{"compound": "pristine monoclinic HfO2(001)", "system": "surface Hf atom (bonded to 5 O, and to Cl of the adsorbate; 0.8 Å below the adsorbate-free surface's top heavy atom; one of 2 alike) beside reacted SiCl4 (split into Cl3Si (on Hf and O) and Cl (on Hf)), coverage 0.95 × 10¹⁴ cm⁻²", "method": "r2SCAN+rVV10", "remark": "the surface is metastable, as it has a lower form; includes a rearrangement of the slab; other products may be lower", "Hf-O bond length (min) [Å]": 1.96, "d_max(Hf–O) [Å]": 2.19, "surface–adsorbate Hf–Cl bond length [Å]": 2.58}